When O-site N (N_O) in monoclinic hafnium(IV) oxide (3-fold Hf-coordinated O site, mean distance 2.08 Å, total magnetic moment 0 μB for q = +1 and 1 μB for q = 0) is calculated with HSE06 (remark: one charge is never the lowest (negative U); a lower electronic state was found; one vibration describes it poorly; from an extrapolated curve; such values missed their lab check), the dimensionless Huang–Rhys coupling constant S for the defect relaxing in charge state 0 from its charge +1 geometry is 110.

We ran HISS on C on O's site in α-quartz SiO2 (P3221) (net spin 1 μB at charge +1 and 2 μB at charge 0, in a metastable form at charge 0) (remark: one charge is never the lowest (negative U); one vibration describes it poorly; such values missed their lab check) and found that its dimensionless Huang–Rhys coupling constant S for the defect relaxing in charge state +1 from its charge 0 geometry is 97, its effective phonon energy at charge +1, +1/0 configuration coordinate is 24 meV, its effective phonon energy at charge 0, +1/0 configuration coordinate is 15 meV and its emission FWHM at 0 K for hole capture in charge state 0 is 0.53 eV.